First-principles data

With GGA-PBE, we obtain for VIr₃ in P6₃/mmc an E_form of -0.51 eV per atom.

With r2SCAN+rVV10, we obtain for Hf₂BrCl₅ in Amm2 an E_form of -1.93 eV per atom.

Calculations on RbCuCl4 in C2/c with r²SCAN yield an E_form of -1.16 eV per atom.

Calculations on K₂PbGeO₄ in R3m with r²SCAN yield an E_form of -1.72 eV per atom.